DFT results

We ran r²SCAN+rVV10 on K4As2Se5 [P21/c] and found that its effective electron mass at 13° to the ab-plane normal is 2.4 m_0, its conduction-band effective mass at 13° from the a axis is 5.1 m_0 and its electron effective mass m_e* along the b direction is 5.6 m_0.

When Ba2PtGaO6 [R-3m] is calculated with r2SCAN, the magnetic polarization J is 0.086 T and the DOS spin polarization at E_F is -99 %.

We ran r²SCAN+U on Mn3Cr3Nb2O16 [P1] and found that its electron effective mass m_e* along the b direction is 2.6 m_0 and its electron effective mass at 2° from the normal to the bc plane is 10 m_0.

We ran r2SCAN on LaPt2Si [Cmcm] and found that its shear modulus G is 30.3 GPa, its E-modulus is 84.4 GPa, its Poisson's coefficient ν is 0.39, its D_calc is 11.6 g/cc, its bulk modulus of elasticity is 133 GPa and its universal elastic anisotropy (A_U) is 0.93.

We ran r2SCAN on HoMn2 [P63/mmc] and found that its largest sphere-integrated spin magnetic moment (4f moments omitted) is 3.85 μB and its energy change from the most favourable altermagnetic order to the most favourable competing order is -178 meV per magnetic atom.

When MnSnOCl2 [Cmcm] is calculated with r²SCAN+U+rVV10, the hole effective mass along [001] is 1.1 m_0, the effective hole mass parallel to b is 2.3 m_0 and the a-axis hole effective mass is 3.8 m_0.

When La2UPuN6 [P21/c] is calculated with HSE06, the theoretical smallest direct gap is 1.91 eV.

We ran r2SCAN on Mg2Pt4B [Cmmm] and found that its DOS at the Fermi level (SOC included) is 0.28 per eV per atom and its E_coh with spin-orbit coupling is 4.92 eV atom⁻¹.

We ran r²SCAN+U+rVV10 on cesium silver iron chloride [Fm-3m] and found that its number of electrons in occupied 3p states per Cl atom is 5.6 and its VBM-referenced center of mass of the occupied Cl 3p partial DOS is -2.49 eV.

We ran r2SCAN on MgNiIr2B [P4/mmm] and found that its 400–700 nm absorption cross section per volume of a sphere in water in the small-particle limit is 14 μm²/μm³ and its 700–1350 nm absorption cross section per volume of a sphere in water in the small-particle limit is 4.8 μm²/μm³.

We ran r²SCAN+U on FeSb3(PO4)6 [R3] and found that its elastic stiffness constant C11 is 131 GPa, its elastic stiffness constant C12 is 16.1 GPa, its elastic stiffness constant C13 is 50.7 GPa, its elastic stiffness constant C33 is 113 GPa, its elastic stiffness constant C44 is 58.5 GPa and its elastic stiffness constant C14 is -8.4 GPa.

We ran r2SCAN on HfTi2Pd4Sb4 [I-42m] and found that its effective mass of electrons is 1.60 m_0.

We ran r²SCAN+rVV10 on the 119Sn nuclear gamma resonance (NGR) spectrum of PdSnSe4 [P2/m] and found that its Sn isomer shift δ (vs. CaSnO3 or SnO2) is 1.51 mm/s, its Sn Mössbauer ΔE_Q is 0.38 mm/s, its V_zz at the Sn nucleus is -4.50 ×10²¹ V/m² and its asymmetry parameter of the electric field gradient at Sn is 0.34.

We ran HSE06 on LiPtF6 [P-31c] and found that its theoretical band gap is 1.1 eV.

When Li4Al3Ge3O12Br [P-43n] is calculated with HSE06, the theoretical smallest direct gap is 5.31 eV, the theoretical SOC-corrected band gap is 5.17 eV and the theoretical spin-orbit-corrected direct band-gap energy is 5.17 eV.

We ran r2SCAN on La3Al4Ge2 [C2/m] (remark: metallic, and in good metals electrons carry most of the heat) and found that its Pugh's ratio B/G is 1.31, its speed of sound (longitudinal) is 5.35 km s⁻¹, its shear sound velocity is 3.29 km s⁻¹, its mean sound velocity v_m is 3.63 km s⁻¹, its T_D is 373 K and its theoretical minimum κ_L is 0.79 W/mK.